DFT results

Compound, Symmetry, Method, DOS(E_F) (with SOC) [per eV per atom]
MnAuTe4, P2/m, r2SCAN+rVV10, 0.33
Ca4GeSb, C2/c, DFT-r2SCAN, 0.20